Simulation summary

r2SCAN+SOC run on Mg₂S₃Zn in Cc, monoclinic, p-type transport finished: thermopower at 900 K for a doping level of 1e+18 cm⁻³ = 796 μV/K, thermopower at 900 K for a doping level of 1e+19 cm⁻³ = 598 μV/K, thermopower at 900 K for a doping level of 1e+20 cm⁻³ = 400 μV/K, thermopower at 900 K for a doping level of 1e+21 cm⁻³ = 206 μV/K
r2SCAN+SOC run on Li₂C₆H₄O₈S₂·2H₂O in P-1, triclinic, p-type transport (remark: The holes are so heavy that they may hop rather than move in bands, which the calculation assumes) finished: thermopower at 900 K for a doping level of 1e+18 cm⁻³ = 766 μV/K, thermopower at 900 K for a doping level of 1e+19 cm⁻³ = 568 μV/K, thermopower at 900 K for a doping level of 1e+20 cm⁻³ = 368 μV/K, thermopower at 900 K for a doping level of 1e+21 cm⁻³ = 160 μV/K
r2SCAN+SOC run on Cu₂MgSSiTe₃ in Cm, monoclinic, negative charge carriers (e⁻) finished: thermopower at 900 K for a doping level of 1e+18 cm⁻³ = -610 μV/K, thermopower at 900 K for a doping level of 1e+19 cm⁻³ = -423 μV/K, thermopower at 900 K for a doping level of 1e+20 cm⁻³ = -243 μV/K, thermopower at 900 K for a doping level of 1e+21 cm⁻³ = -120 μV/K
HSE06+SOC run on MgMoO₄ in I4₁/amd, tetragonal, negative charge carriers (e⁻) finished: thermopower at 900 K for a doping level of 1e+18 cm⁻³ = -757 μV/K, thermopower at 900 K for a doping level of 1e+19 cm⁻³ = -558 μV/K, thermopower at 900 K for a doping level of 1e+20 cm⁻³ = -364 μV/K, thermopower at 900 K for a doping level of 1e+21 cm⁻³ = -189 μV/K
HSE06+SOC run on Ag2GeSiTe4 in Fmm2, holes finished: thermopower at 900 K for a doping level of 1e+18 cm⁻³ = 4 μV/K, thermopower at 900 K for a doping level of 1e+19 cm⁻³ = 328 μV/K, thermopower at 900 K for a doping level of 1e+20 cm⁻³ = 246 μV/K, thermopower at 900 K for a doping level of 1e+21 cm⁻³ = 116 μV/K
r2SCAN+SOC run on ullmannite-type BiIrTe, p-type transport (remark: The undoped crystal's own electrons and holes change the coefficient by 10 μV/K or more up to 10¹⁸ per cm³ at 600 K and up to 10¹⁹ at 900 K, and the second set's often at heavier doping and lower temperature too. Those values hang on the gap, and on giving electrons and holes the same relaxation time. r2SCAN usually makes a gap too narrow. HSE06 gives these bands a gap of 0.86 eV) finished: thermopower at 900 K for a doping level of 1e+18 cm⁻³ = 49 μV/K, thermopower at 900 K for a doping level of 1e+19 cm⁻³ = 239 μV/K, thermopower at 900 K for a doping level of 1e+20 cm⁻³ = 280 μV/K, thermopower at 900 K for a doping level of 1e+21 cm⁻³ = 116 μV/K
HSE06+SOC run on FGeO₄P in Pnma, orthorhombic, negative charge carriers (e⁻) finished: thermopower at 900 K for a doping level of 1e+18 cm⁻³ = -550 μV/K, thermopower at 900 K for a doping level of 1e+19 cm⁻³ = -353 μV/K, thermopower at 900 K for a doping level of 1e+20 cm⁻³ = -169 μV/K
HSE06+SOC run on YZnInSe3 in Cmcm, holes finished: thermopower at 900 K for a doping level of 1e+18 cm⁻³ = 630 μV/K, thermopower at 900 K for a doping level of 1e+19 cm⁻³ = 432 μV/K, thermopower at 900 K for a doping level of 1e+20 cm⁻³ = 238 μV/K, thermopower at 900 K for a doping level of 1e+21 cm⁻³ = 78 μV/K
HSE06+SOC run on Al₃C₃Sc in P6₃/mmc, hexagonal, negative charge carriers (e⁻) finished: thermopower at 900 K for a doping level of 1e+18 cm⁻³ = -342 μV/K, thermopower at 900 K for a doping level of 1e+19 cm⁻³ = -441 μV/K, thermopower at 900 K for a doping level of 1e+20 cm⁻³ = -256 μV/K, thermopower at 900 K for a doping level of 1e+21 cm⁻³ = -97 μV/K
r2SCAN+SOC run on O₅V₂ in C2/m, monoclinic, negative charge carriers (e⁻) finished: thermopower at 900 K for a doping level of 1e+18 cm⁻³ = -772 μV/K, thermopower at 900 K for a doping level of 1e+19 cm⁻³ = -574 μV/K, thermopower at 900 K for a doping level of 1e+20 cm⁻³ = -376 μV/K, thermopower at 900 K for a doping level of 1e+21 cm⁻³ = -184 μV/K
r2SCAN+SOC run on BaO₈TiV₂ in C2/m, monoclinic, negative charge carriers (e⁻) finished: thermopower at 900 K for a doping level of 1e+18 cm⁻³ = -680 μV/K, thermopower at 900 K for a doping level of 1e+19 cm⁻³ = -482 μV/K, thermopower at 900 K for a doping level of 1e+20 cm⁻³ = -286 μV/K, thermopower at 900 K for a doping level of 1e+21 cm⁻³ = -105 μV/K
HSE06+SOC run on NO₆TeY in Cmce, orthorhombic, p-type transport finished: thermopower at 900 K for a doping level of 1e+18 cm⁻³ = 761 μV/K, thermopower at 900 K for a doping level of 1e+19 cm⁻³ = 563 μV/K, thermopower at 900 K for a doping level of 1e+20 cm⁻³ = 365 μV/K, thermopower at 900 K for a doping level of 1e+21 cm⁻³ = 173 μV/K
r2SCAN+SOC run on ordered Hg₀.₅Cd₀.₅S in Pmn2₁, orthorhombic, p-type transport (remark: The undoped crystal's own electrons and holes change the coefficient by 10 μV/K or more up to 10¹⁸ per cm³ at 600 K and up to 10¹⁹ at 900 K, and the second set's often at heavier doping and lower temperature too. Those values, of which some even have their sign reversed, hang on the gap, and on giving electrons and holes the same relaxation time. r2SCAN usually makes a gap too narrow. HSE06 gives these bands a gap of 1.25 eV) finished: thermopower at 900 K for a doping level of 1e+18 cm⁻³ = -20 μV/K, thermopower at 900 K for a doping level of 1e+19 cm⁻³ = 487 μV/K, thermopower at 900 K for a doping level of 1e+20 cm⁻³ = 319 μV/K, thermopower at 900 K for a doping level of 1e+21 cm⁻³ = 146 μV/K
HSE06+SOC run on BrCsO₃ in R3m, rhombohedral, negative charge carriers (e⁻) finished: thermopower at 900 K for a doping level of 1e+18 cm⁻³ = -679 μV/K, thermopower at 900 K for a doping level of 1e+19 cm⁻³ = -482 μV/K, thermopower at 900 K for a doping level of 1e+20 cm⁻³ = -292 μV/K, thermopower at 900 K for a doping level of 1e+21 cm⁻³ = -140 μV/K
HSE06+SOC run on MgN₂Zr in R-3m, rhombohedral, negative charge carriers (e⁻) finished: thermopower at 900 K for a doping level of 1e+18 cm⁻³ = -634 μV/K, thermopower at 900 K for a doping level of 1e+19 cm⁻³ = -436 μV/K, thermopower at 900 K for a doping level of 1e+20 cm⁻³ = -243 μV/K, thermopower at 900 K for a doping level of 1e+21 cm⁻³ = -88 μV/K
r2SCAN+SOC run on DyCuSn in P63mc, electrons (remark: The undoped crystal's own electrons and holes change the coefficient by 10 μV/K or more up to 10²¹ per cm³ at 300 K, up to 10²¹ at 600 K and up to 10²¹ at 900 K, and the second set's often at heavier doping and lower temperature too. Those values hang on the overlap, and on giving electrons and holes the same relaxation time. r2SCAN can close a real gap. In the DFT code and without spin-orbit coupling, HSE06 gives these bands no gap) finished: thermopower at 900 K for a doping level of 1e+18 cm⁻³ = -31 μV/K, thermopower at 900 K for a doping level of 1e+19 cm⁻³ = -31 μV/K, thermopower at 900 K for a doping level of 1e+20 cm⁻³ = -32 μV/K, thermopower at 900 K for a doping level of 1e+21 cm⁻³ = -37 μV/K
HSE06+SOC run on La₅NO₂S₄ in C2/m, monoclinic, negative charge carriers (e⁻) finished: thermopower at 900 K for a doping level of 1e+18 cm⁻³ = -679 μV/K, thermopower at 900 K for a doping level of 1e+19 cm⁻³ = -481 μV/K, thermopower at 900 K for a doping level of 1e+20 cm⁻³ = -286 μV/K, thermopower at 900 K for a doping level of 1e+21 cm⁻³ = -102 μV/K
HSE06+SOC run on O₆Sc₂W in P4₂/mnm, tetragonal, negative charge carriers (e⁻) finished: thermopower at 900 K for a doping level of 1e+18 cm⁻³ = -762 μV/K, thermopower at 900 K for a doping level of 1e+19 cm⁻³ = -564 μV/K, thermopower at 900 K for a doping level of 1e+20 cm⁻³ = -366 μV/K, thermopower at 900 K for a doping level of 1e+21 cm⁻³ = -171 μV/K
HSE06+SOC run on double perovskite La₂LiNbO₆, p-type transport finished: thermopower at 900 K for a doping level of 1e+18 cm⁻³ = 866 μV/K, thermopower at 900 K for a doping level of 1e+19 cm⁻³ = 668 μV/K, thermopower at 900 K for a doping level of 1e+20 cm⁻³ = 469 μV/K, thermopower at 900 K for a doping level of 1e+21 cm⁻³ = 272 μV/K
r2SCAN+SOC run on Hg₃Se₂Te in Cc, monoclinic, p-type transport (remark: The undoped crystal's own electrons and holes change the coefficient by 10 μV/K or more up to 10¹⁹ per cm³ at 300 K, up to 10²⁰ at 600 K and up to 10²⁰ at 900 K, and the second set's often at heavier doping and lower temperature too. Those values, of which some even have their sign reversed, hang on the gap, and on giving electrons and holes the same relaxation time. r2SCAN can close a real gap. HSE06 gives these bands a gap of 0.01 eV) finished: thermopower at 900 K for a doping level of 1e+18 cm⁻³ = -42 μV/K, thermopower at 900 K for a doping level of 1e+19 cm⁻³ = -16 μV/K, thermopower at 900 K for a doping level of 1e+20 cm⁻³ = 152 μV/K, thermopower at 900 K for a doping level of 1e+21 cm⁻³ = 97 μV/K
r2SCAN+SOC run on tetragonal KN3 in I4/mcm, holes finished: thermopower at 900 K for a doping level of 1e+18 cm⁻³ = 781 μV/K, thermopower at 900 K for a doping level of 1e+19 cm⁻³ = 583 μV/K, thermopower at 900 K for a doping level of 1e+20 cm⁻³ = 386 μV/K, thermopower at 900 K for a doping level of 1e+21 cm⁻³ = 197 μV/K
r2SCAN+SOC run on B₆O₁₃Zn₄ in I-43m, cubic, negative charge carriers (e⁻) finished: thermopower at 900 K for a doping level of 1e+18 cm⁻³ = -581 μV/K, thermopower at 900 K for a doping level of 1e+19 cm⁻³ = -384 μV/K, thermopower at 900 K for a doping level of 1e+20 cm⁻³ = -196 μV/K, thermopower at 900 K for a doping level of 1e+21 cm⁻³ = -57 μV/K
r2SCAN+SOC run on SrAl2(PO4)2F2 in P212121, holes (remark: The holes are so heavy that they may hop rather than move in bands, which the calculation assumes) finished: thermopower at 900 K for a doping level of 1e+18 cm⁻³ = 839 μV/K, thermopower at 900 K for a doping level of 1e+19 cm⁻³ = 641 μV/K, thermopower at 900 K for a doping level of 1e+20 cm⁻³ = 442 μV/K, thermopower at 900 K for a doping level of 1e+21 cm⁻³ = 244 μV/K
r2SCAN+SOC run on CrMgO₄ in Cmcm, orthorhombic, p-type transport finished: thermopower at 900 K for a doping level of 1e+18 cm⁻³ = 803 μV/K, thermopower at 900 K for a doping level of 1e+19 cm⁻³ = 604 μV/K, thermopower at 900 K for a doping level of 1e+20 cm⁻³ = 407 μV/K, thermopower at 900 K for a doping level of 1e+21 cm⁻³ = 218 μV/K